Q: What does HLE17 give for GdNaO2 (space group R-3m)?
A: The calculated band gap is 2.87 eV.

Q: What does PET-OMat-S (machine-learned potential) give for Rb3Se4Ta (space group I-43m)?
A: The lowest optical phonon at the zone centre (negative if imaginary) is 33.00 cm⁻¹.

Q: What does PBEsol give for YCuGa (space group C2/m)?
A: The volume is 18.3 Å³/atom.

Task: estimate the SevenNet-l3i5 (machine-learned potential) result for SrIn2SnO6 (space group R-3).
Answer: bulk modulus 81 GPa

Task: estimate the SevenNet-l3i5 (machine-learned potential) result for S5TeTl4 (space group I4/m).
Answer: elastic constant C44 10.03 GPa, Poisson's ratio (Hill average) 0.344, longitudinal speed of sound in a polycrystal 2.661 km/s, transverse speed of sound in a polycrystal 1.299 km/s and elastic Debye temperature 145.9 K

Task: estimate the r2SCAN+D3(BJ) result for Cl6InTl (space group C2).
Answer: volume 27.2 Å³/atom

Q: What does r²SCAN give for Cd3SeTe2 (space group Immm)?
A: The density is 7.006 g/cm³, the mean distance to the nearest neighbour is 2.918 Å, the lattice constant a is 4.180 Å, the lattice constant b is 5.984 Å, the lattice constant c is 12.72 Å and the mean distance from the Cd site to its 6 nearest neighbours is 2.985 Å.

Task: estimate the optB88-vdW result for AgAlSe4Si (space group I-4).
Answer: energy of formation -0.56 eV/atom

Q: What does MACE-MPA-0 (machine-learned potential) give for AuK5O2Se (space group P4/mmm)?
A: The elastic constant C44 is 7.45 GPa, the Poisson's ratio (Hill average) is 0.286, the longitudinal speed of sound in a polycrystal is 3.451 km/s, the transverse speed of sound in a polycrystal is 1.891 km/s and the elastic Debye temperature is 204.2 K.

Q: What does PBEsol give for AlB5N6 (space group P3m1) (-3.6% biaxial strain in the (10-10) plane)?
A: The volume is 6.2 Å³/atom.

Q: What does r2SCANh give for Bi2Ge2O7 (space group Fd-3m) (on the lattice of Bi2Sn2O7)?
A: The calculated smallest direct gap is 3.285 eV.

Q: What does LAK give for GaMgPd2 (space group Fm-3m)?
A: The energy of formation is -0.63 eV/atom.

Q: What does r²SCAN give for MgScPt4Si2 (space group Amm2)?
A: The energy of formation is -1.01 eV/atom.

Task: estimate the rev-vdW-DF2 result for GaIn3Se2Te2 (space group R3m) (+2.4% biaxial strain in the (0001) plane).
Answer: energy relative to the unstrained cell 6.935 meV/atom and mean in-plane stress, positive in tension 1.442 GPa

Task: estimate the PBEsol result for AgEuMg2Si (space group I4mm).
Answer: net moment 1.38 μB/atom

Task: estimate the HSE06 result for AsGaSZn (space group R3m) (+1.6% biaxial strain in the (0001) plane, other dimensions held).
Answer: calculated smallest direct gap 1.706 eV, energy relative to the unstrained cell 5.960 meV/atom and mean in-plane stress, positive in tension 2.664 GPa

Q: What does SCAN+rVV10 give for Hg2SbZr (space group I-4m2) (-2.4% biaxial strain in the (001) plane)?
A: The volume is 21.3 Å³/atom.

Q: What does PET-MAD-S 1.6+D3(BJ) (machine-learned potential) give for GaO6Y3 (space group Cmc2_1) (+2.4% uniaxial strain along [100])?
A: The volume is 13.3 Å³/atom.

Q: What does PBEsol give for CaORh (space group P4_2/mmc)?
A: The density of states within about 0.2 eV of the Fermi level is 0.823 states/eV per atom.

Q: What does r2SCAN+rVV10 give for orthorhombic GeS (+3.6% shear strain between [010] and [001]) (remark: doubtful)?
A: The extinction coefficient at 589 nm is 0.395.

Task: estimate the r²SCAN result for MoP2 (space group C2/m) (-1.2% uniaxial strain along [001]).
Answer: density of states within about 0.2 eV of the Fermi level 0.243 states/eV per atom, energy relative to the unstrained cell 2.196 meV/atom and uniaxial stress, positive in tension -3.781 GPa

Task: estimate the HSE06 result for AlPt6Zr (space group P4/mmm).
Answer: lowest optical phonon at the zone centre (negative if imaginary) 84.08 cm⁻¹

Task: estimate the PET-MAD-S 1.6 (machine-learned potential) result for Cd2SSe3Sn (space group Cm) (+3.6% uniaxial strain along [001]).
Answer: energy relative to the unstrained cell 4.498 meV/atom and uniaxial stress, positive in tension 1.424 GPa

Q: What does HSE06 give for CdIn4P4S (space group R3m) (+1% biaxial strain in the (0001) plane)?
A: The strain normal to the (0001) plane is -0.660 %.